When HgNa2Se2 (space group I4/mmm) (-1.6% biaxial strain parallel to (001)) is calculated with r2SCAN meta-GGA, the ε_zz (z normal to the (001) plane) is 0.299 %. When LaEu4Ba (space group P4/mmm) is calculated with SevenNet-l3i5 (machine-learned potential) (remark: without LO-TO splitting), the ω_max(Γ) is 84 cm^-1.